First-principles data

| Compound | Symmetry | Functional | Result |
|---|---|---|---|
| CaLaZn | I4mm, #107 | PBEsol | energy of formation -0.15 eV per atom |
| Hg2SnGeAs4 | Fmm2 | r²SCAN | volume 27.0 Å³ per atom |